[PBEsol] tetragonal Pt₈Ni(001) surface (space group I4/mmm, tetragonal), 3.9 Å thick film: surface formation energy = 2.29 J/m^2
[PBEsol] Heusler Co₂MnGa(110) surface, 4.0 Å thick film: surface formation energy = 2.42 J/m^2
[HSE06] Au2Ga2Sn (space group P63/mmc), (0001) surface, 12.8 Å film (remark: doubtful: it includes the strain energy of another functional's geometry): surface formation energy = 0.81 J/m^2
[LDA] orthorhombic Ti₅C₄O(001) surface (space group Immm, orthorhombic), 7.6 Å thick film (remark: doubtful: it includes the strain energy of another functional's geometry): surface formation energy = 3.90 J/m^2
[HSE12s] Ca2RhAl3 (space group P63/mmc), (10-10) surface, 14.4 Å film (remark: doubtful: it includes the strain energy of another functional's geometry): surface formation energy = 0.92 J/m^2
[r2SCAN] ZrPbO4 (space group I41/a), (110) surface, 3.7 Å film: surface formation energy = 1.00 J/m^2
[SevenNet-0 (machine-learned potential)] orthorhombic HfSnGe₂O₈(100) surface (space group Cmmm, orthorhombic), 9.7 Å thick film: surface formation energy = 0.96 J/m^2
[PBEsol] Li3SmBi2 (space group P-3m1), (10-10) surface, 4.1 Å film: surface formation energy = 0.82 J/m^2